Task: estimate the HSE result for Al₄Gd₃SmO₁₂ [Pm, monoclinic] (remark: 4f levels left out).
Answer: calculated band gap 6.61 eV

Task: estimate the B3LYP result for MgZnO2 [P3m1].
Answer: static dielectric constant κ 7.1

Task: estimate the HSE result for AgSbCl4 [C2/c].
Answer: calculated Eg^dir 3.63 eV

Q: What does a fit to the RPA's screening (on r2SCAN's bands) give for InScTe₃ [R3m, rhombohedral]?
A: The range-separation parameter μ is 1.16 Å⁻¹.

Q: What does Boltzmann equation in r2SCAN give for InPd₂O₄ [I4₁/a, tetragonal]?
A: The proportion of κL due to wave-like phonon tunnelling at 300 K (Boltzmann equation, r2SCAN) is 4.37 % and the average relative linewidth ⟨Γ/ω⟩ at 300 K from the r2SCAN phonon Boltzmann equation is 1.18 %.

Task: estimate the HSE06 with spin-orbit coupling where it matters, at 300 K result for SnMgAg₂S₄ [P4̄2m, tetragonal].
Answer: n-type DOS effective mass md* at the HSE06 level 0.23 mₑ

Q: What does HSE give for InY₃Te₂ [Immm, orthorhombic]?
A: The calculated band gap is 0.00 eV.

Task: estimate the r²SCAN result for NaGdGeO4 [Pnma].
Answer: shear modulus 44 GPa and E-modulus 113 GPa

Q: What does DFT-LDA give for shandite Rh3Sn2S2 [R-3m]?
A: The shear modulus is 58 GPa and the E-modulus is 151 GPa.

Q: What does HSE give for Ba3Lu4O9 [R3] (temperature: 300)?
A: The HSE06 κph(300 K) along the crystallographic c axis from the Peierls–Boltzmann equation is 1.52 W/(m·K).

Task: estimate the Boltzmann equation in r2SCAN result for ZnRh2O4 [Fd-3m].
Answer: proportion of κL due to wave-like phonon tunnelling at 300 K (Boltzmann equation, r2SCAN) 0.79 %, r2SCAN Boltzmann-transport lattice thermal conductivity anisotropy (highest/lowest direction) at 300 K 1.00, κ_lat along the lowest-conductivity axis (T = 300 K, BTE, r²SCAN) 52.38 W/(m·K), r2SCAN average phonon linewidth-to-frequency ratio at 300 K 0.3 % and lattice thermal conductivity (κxx + κyy + κzz)/3 at 300 K (r2SCAN, BTE) 52.38 W/(m·K)

Q: What does GGA-PBEsol give for Ga₂GeTe [I4̄2d, tetragonal]?
A: The mean atomic volume is 26.3 Å³/atom.

Q: What does r²SCAN give for FeMn₃Ge₂ [Ibam, orthorhombic]?
A: The ΔHf is -0.16 eV/atom.

Task: estimate the r²SCAN result for Sc₆TeSe₅ [C2/m, monoclinic].
Answer: calculated band gap 0.00 eV

Q: What does HSE give for CuTlPSe₃ [P2₁/c, monoclinic]?
A: The calculated band gap is 2.34 eV.

Task: estimate the r²SCAN result for LaTlS₂ [R3̄m, rhombohedral].
Answer: maximum directional lattice thermal conductivity at 300 K from the Boltzmann transport equation with r2SCAN 1.68 W/(m·K)